| Formula | Space group | Case | Theory | Remark | Result |
|---|---|---|---|---|---|
| MgSn2HgTe4 | P2/m, monoclinic | neutral vacancy on the mercury sublattice, relative to the pure elements, supercell of 32 atoms | PBEsol | - | formation energy 0.17 eV |
| Pb3Sn2Se2Te3 | C2/m | - | HSE06 | - | calculated band gap 0.44 eV |
| TiIrSi | Pnma, orthorhombic | - | r2SCAN | - | unit cell dimension a 6.256 angstrom; unit-cell parameter b 3.851 angstrom; unit-cell parameter c 7.200 angstrom |
| La8RuIrPt2 | P2/m, monoclinic | neutral vacancy on the platinum sublattice, relative to the pure elements, supercell of 24 atoms | PBEsol | - | formation energy 2.46 eV |
| La5GdPtMg2 | Amm2, orthorhombic | - | PBEsol | - | magnetic moment per atom 0.84 μ_B/atom |
| TlCoBiCl6 | P312, trigonal | - | PET-OMat-S (machine-learned potential) | - | bulk modulus K 16 GPa |
| BaBiO3 | R3, rhombohedral | tin atom occupying a bismuth lattice site (site 2 of 2), substituted fraction x = 1/8 | LDA | doubtful: it includes the strain energy of another functional's geometry | substitution energy E_sub -1.49 eV |
| Sc5ZrRu6 | Immm | (001) surface, 6.7 Å film | r2SCAN | - | specific surface energy 2.14 J m-2 |